Computed values

Calculations on RbP4N7 [Pnma] with r²SCAN yield an isochoric specific heat capacity (298 K) of 0.554 J g⁻¹ K⁻¹.
With r²SCAN, we obtain for BaNb$_2$O$_6$ [Pbam] an isochoric specific heat capacity (298 K) of 0.416 J g⁻¹ K⁻¹.
With r2SCAN+rVV10, we obtain for CsICl2 [R-3m] an isochoric specific heat capacity (298 K) of 0.293 J g⁻¹ K⁻¹.
With r²SCAN, we obtain for Li$_6$UO$_6$ [R-3m] an isochoric specific heat capacity (298 K) of 0.631 J g⁻¹ K⁻¹.